{"formula": "A15 Mo₃Al", "sg": "Pm3̄n", "case": "Bi_Mo, 8.33% Bi doping", "xc": "PBEsol", "DOS within ~0.4 eV of E_F [states/eV per atom]": 0.649}
{"formula": "FeCoSn₂ intermetallic", "sg": "P4/mmm", "xc": "r2SCAN", "DOS within ~0.4 eV of E_F [states/eV per atom]": 0.700, "spin polarisation in the vicinity of the Fermi level [%]": -46.57, "maximum atom-resolved spin moment [μB]": 1.760}